Calculated properties

[r²SCAN+DMFT at 600 K with no U on the anions] MgMnTe2 (P-4m2, tetragonal): α_DMFT(λ = 633 nm) = 0.0 per μm, paramagnetic band gap in the DMFT optical calculation = 2.4 eV